GGA-PBEsol run on wurtzite indium nitride finished: lattice parameter a = 3.537 Å, unit-cell edge length c = 5.714 Å, density = 6.911 g/cm³, mean distance to the closest neighbouring atom = 2.156 Å, shortest In–neighbor distance in the first coordination shell = 2.156 Å, longest In–neighbour distance in the first coordination sphere = 2.165 Å; vs lab value: a = 3.533, c = 5.692 Å, density 6.88 g/cm³ (wurtzite, 300 K)
GGA-PBEsol run on monoclinic ZnMgSi2N4 (P2_1, #4), +0.75% biaxial strain in the (001) plane finished: lattice parameter a = 5.292 Å, b lattice parameter = 5.059 Å, unit-cell edge length c = 6.311 Å, density = 3.968 g/cm³, mean distance to the closest neighbouring atom = 1.825 Å, shortest Zn–neighbor distance in the first coordination shell = 2.042 Å
GGA-PBEsol run on tetragonal SnCs2GeI6 (P4/m, #83) finished: lattice parameter a = 8.381 Å, unit-cell edge length c = 6.103 Å, density = 4.720 g/cm³, mean distance to the closest neighbouring atom = 3.163 Å, shortest Ge–neighbor distance in the first coordination shell = 2.929 Å, longest Ge–neighbour distance in the first coordination sphere = 3.051 Å
r²SCAN run on trigonal AlGa2As2Sb (P3m1, #156) finished: lattice parameter a = 4.121 Å, unit-cell edge length c = 10.12 Å, density = 4.888 g/cm³, mean distance to the closest neighbouring atom = 2.485 Å, shortest Ga–neighbor distance in the first coordination shell = 2.447 Å, longest Ga–neighbour distance in the first coordination sphere = 2.578 Å
r²SCAN run on monoclinic Ti3ZrSi3Ge (Pm, #6) finished: lattice parameter a = 5.123 Å, b lattice parameter = 3.656 Å, unit-cell edge length c = 7.223 Å, density = 5.136 g/cm³, mean distance to the closest neighbouring atom = 2.522 Å, interaxial angle β in the conventional cell = 110.6 °
LDA run on HfTa2C3 (Immm) finished: lattice parameter a = 3.151 Å, b lattice parameter = 4.462 Å, unit-cell edge length c = 9.461 Å, density = 14.39 g/cm³, mean distance to the closest neighbouring atom = 2.217 Å, shortest Ta–neighbor distance in the first coordination shell = 2.212 Å
GGA-PBEsol run on ZrSnSe4, sheet, -1% uniaxial strain along a shortest lattice vector finished: lattice parameter a = 3.675 Å, b lattice parameter = 6.699 Å, mean distance to the closest neighbouring atom = 2.677 Å, thickness t measured between outermost atomic centres = 3.208 Å, shortest Zr–neighbor distance in the first coordination shell = 2.668 Å, longest Zr–neighbour distance in the first coordination sphere = 2.712 Å
LDA run on tetragonal Al3GaSb4 (P-4m2, #115) finished: lattice parameter a = 4.328 Å, unit-cell edge length c = 12.20 Å, density = 4.636 g/cm³, mean distance to the closest neighbouring atom = 2.645 Å, shortest Sb–neighbor distance in the first coordination shell = 2.634 Å, longest Sb–neighbour distance in the first coordination sphere = 2.652 Å
LDA run on trigonal Zr10SiAsSb6 (P-31m, #162), -1% uniaxial strain along [0001] finished: lattice parameter a = 8.536 Å, unit-cell edge length c = 5.717 Å, density = 8.035 g/cm³, mean distance to the closest neighbouring atom = 2.791 Å, shortest Zr–neighbor distance in the first coordination shell = 2.656 Å, longest Zr–neighbour distance in the first coordination sphere = 3.081 Å
GGA-PBE run on monoclinic Ga3In2P3As2 (Cm, #8), -2.25% biaxial strain in the (100) plane finished: lattice parameter a = 13.56 Å, b lattice parameter = 3.996 Å, unit-cell edge length c = 9.763 Å, density = 4.841 g/cm³, mean distance to the closest neighbouring atom = 2.416 Å, shortest As–neighbor distance in the first coordination shell = 2.453 Å
rVV10 run on monoclinic Sn2Ge6Se5Te3 (Pm, #6) finished: lattice parameter a = 8.994 Å, b lattice parameter = 4.163 Å, unit-cell edge length c = 11.90 Å, density = 5.408 g/cm³, mean distance to the closest neighbouring atom = 2.713 Å, interaxial angle β in the conventional cell = 90.32 °
GGA-PBEsol run on La2ScAlO6 (P4/mmm) finished: lattice parameter a = 3.929 Å, unit-cell edge length c = 7.735 Å, density = 6.199 g/cm³, mean distance to the closest neighbouring atom = 2.072 Å
GGA-PBE run on tetragonal AlIn2Sc2N5 (I4mm, #107) finished: lattice parameter a = 3.212 Å, unit-cell edge length c = 22.62 Å, density = 5.926 g/cm³, mean distance to the closest neighbouring atom = 2.160 Å
GGA-PBEsol run on monoclinic Al2NiCo (P2/m, #10), -0.75% biaxial strain in the (010) plane finished: lattice parameter a = 4.135 Å, b lattice parameter = 2.712 Å, unit-cell edge length c = 4.624 Å, density = 5.923 g/cm³, mean distance to the closest neighbouring atom = 2.460 Å, shortest Al–neighbor distance in the first coordination shell = 2.460 Å
GGA-PBE run on monoclinic Ni3CoTi4Si4 (Pm, #6), +2% biaxial strain in the (001) plane finished: lattice parameter a = 6.277 Å, b lattice parameter = 3.734 Å, unit-cell edge length c = 6.912 Å, density = 5.523 g/cm³, mean distance to the closest neighbouring atom = 2.413 Å, shortest Si–neighbor distance in the first coordination shell = 2.297 Å
GGA-PBEsol run on HfTiMoN3 (I4mm) finished: lattice parameter a = 3.070 Å, unit-cell edge length c = 13.12 Å, density = 9.779 g/cm³, mean distance to the closest neighbouring atom = 2.104 Å